Na2MgGeO4 (space group Pc, no. 7)
functional: r²SCAN
ρ: 3.22 g/cc
energy relative to competing phases: -6 meV atom⁻¹
cohesive energy: 4.60 eV atom⁻¹

Rb2MgGeTe4 (space group I-42m, no. 121)
functional: r²SCAN
ρ: 4.50 g/cc
energy relative to competing phases: -12 meV atom⁻¹
cohesive energy: 2.88 eV atom⁻¹

HgIn4P4S (space group R3m, no. 160)
functional: r2SCAN+rVV10
ρ: 5.31 g/cc
energy relative to competing phases: 26 meV atom⁻¹
cohesive energy: 3.20 eV atom⁻¹

YPd2Sn (space group Pna21, no. 33)
functional: r²SCAN
ρ: 8.49 g/cc
energy relative to competing phases: 48 meV atom⁻¹
cohesive energy: 4.75 eV atom⁻¹
electronic DOS g(EF): 0.30 per eV per atom

Ho6IrO12 (space group R-3)
functional: r²SCAN
ρ: 9.07 g/cc
energy relative to competing phases: -27 meV atom⁻¹

TbMgPd (space group P-62m, no. 189)
functional: r²SCAN
ρ: 7.42 g/cc
energy relative to competing phases: -15 meV atom⁻¹
electronic DOS g(EF): 0.82 per eV per atom

ZrW2O8 (space group C2/m, no. 12)
functional: r2SCAN+rVV10
ρ: 6.20 g/cc
energy relative to competing phases: 65 meV atom⁻¹
cohesive energy: 6.79 eV atom⁻¹
lab value: ZrW2O8 (P213): density 5.08 g/cm³

RbY3Te4 (space group P63/mmc)
functional: GGA-PBEsol
ρ: 5.64 g/cc
energy relative to competing phases: 15 meV atom⁻¹
electronic DOS g(EF): 0.42 per eV per atom